We ran GW (G₀W₀@PBEsol) on KLiSe (space group P4/nmm) (+1.5% biaxial strain in the (110) plane) and found that its calculated min. direct gap is 4.082 eV.
When AuGa2 (space group Fm-3m) (+1.2% uniaxial strain along [001]) is calculated with GGA-PBEsol, the DOS within ~0.2 eV of E_F is 0.304 states/eV per atom, the ⟨v_F⟩ is 11.24 10⁵ m/s, the Drude ħω_p (rms average over x, y and z) is 7.639 eV, the free-carrier plasma energy in the ab plane is 7.569 eV, the c-axis unscreened plasma energy is 7.778 eV and the product of resistivity and electron mean free path, averaged over directions is 10.22 10⁻¹⁶ Ω m².
When hcp elemental cadmium (-0.8% uniaxial strain along [0001]) is calculated with GGA-PBEsol, the DOS within ~0.2 eV of E_F is 0.225 states/eV per atom, the ⟨v_F⟩ is 13.98 10⁵ m/s, the Drude ħω_p (rms average over x, y and z) is 8.069 eV, the free-carrier plasma energy in the ab plane is 7.816 eV, the c-axis unscreened plasma energy is 8.550 eV and the product of resistivity and electron mean free path, averaged over directions is 11.85 10⁻¹⁶ Ω m².
When rock-salt ScN (space group Fm-3m) is calculated with r2SCAN meta-GGA, the calculated bandgap energy is 0.33 eV. In experiments on ScN (Fm-3m), the band gap is 0.9 eV.